When the Al$_{\mathrm{Sb}}^{×}$ defect in Al$_{4}$PAsSb$_{2}$ in Amm2 (supercell size: 48 atoms, reference: pure elements) is calculated with LDA (remark: doubtful: it includes the strain energy of another functional's geometry), the defect formation energy is 2.59 eV.

When In substituting for Si in Mg2SiO4 in P-3m1 (25% In) is calculated with SOGGA11 (remark: doubtful: the moment doesn't fit the electron count, so bands are partly filled on this k-mesh), the net spin moment of the cell is 0.890 μB and the largest spin moment on one atom is 0.203 μB.

We ran GGA-PBEsol on U$_{2}$Ni$_{2}$Sn(100) surface in P4/mbm (13.3 Å thick layer) and found that its net moment is 0.37 μB per atom.

We ran GGA-PBEsol on the (110) surface of TmHg in Pm-3m (7.8 Å film) and found that its work function is 3.33 eV.

When the Pb$_{\mathrm{Mg}}$ defect (site 5 of 7) in Mg$_{14}$ZrAl in Amm2 (1-in-28 replacement) is calculated with r2SCAN+rVV10, the density of states within about 0.4 eV of the Fermi level is 0.447 states/eV per atom.

When SrY$_{4}$In$_{5}$(101) surface in P4/mmm (11.1 Å thick layer) is calculated with GGA-PBEsol, the work function is 3.38 eV.

We ran OFR2 on the Ge$_{\mathrm{Se}}^{×}$ defect (site 2 of 7) in SnGe$_{7}$Se$_{7}$Te in Pm (32-atom simulation cell) and found that its calculated widest gap near the Fermi level is 0.234 eV and its calculated gap between filled and empty levels is 0.116 eV.

When Ni$_{6}$Pd$_{2}$Sn$_{3}$Sb in Pmm2 is calculated with GGA-PBEsol, the density of states within about 0.4 eV of the Fermi level is 0.650 states/eV per atom, the shear modulus (Hill average) is 46.20 GPa, the Young's modulus (Hill average) is 125.3 GPa, the highest zone-centre vibration of the computed cell is 286.8 cm⁻¹, the Poisson's ratio (Hill average) is 0.356 and the longitudinal speed of sound in a polycrystal is 4.763 km/s.

When TaSn3S7Se in P3m1 is calculated with HSE06+D3(BJ), the density of states within about 0.4 eV of the Fermi level is 0.152 states/eV per atom.

We ran mBEEF on HfZr$_{2}$TaSe$_{8}$ in C2/m and found that its density of states within about 0.4 eV of the Fermi level is 0.292 states/eV per atom.

When a neutral Sr-on-Zn antisite in SrPtZn in P4/nmm (24-atom cell, from the pure elements) is calculated with HSE (remark: doubtful: it includes the strain energy of another functional's geometry), the defect formation energy is 1.26 eV.

When a neutral Cu vacancy (next to 1 Ca, 12 Cu and 1 Si) in CaCu11Si in P-1 (26-atom cell) is calculated with LDA, the density of states within about 0.4 eV of the Fermi level is 0.321 states/eV per atom.